gas-phase protolysis Rh(CH2CHCHCH2)Cp + CH3C(O)OH → Rh(CH2CHCHCH2)(CH3C(O)O) + CpH
functional: ωB97X-D3(BJ)
length of the reacting Rh–C bond in the first reactant: 2.20 Å
Mayer bond order of the reacting Rh-C bond in the first reactant: 1.89
Hirshfeld atomic charge on rhodium in reactant 1: 0.34 e
second reactant's reacting H–O bond length: 0.97 Å
BO_Mayer(H–O) of the reacting bond in reactant 2: 0.95

the gas-phase protolysis Rh(CH2CHCHCH2)Cp + CH3OH → Rh(CH2CHCHCH2)(CH3O) + CpH
functional: ωB97X-D3(BJ)
length of the reacting Rh–C bond in the first reactant: 2.20 Å
Mayer bond order of the reacting Rh-C bond in the first reactant: 1.89
Hirshfeld atomic charge on rhodium in reactant 1: 0.34 e
second reactant's reacting H–O bond length: 0.96 Å
BO_Mayer(H–O) of the reacting bond in reactant 2: 0.98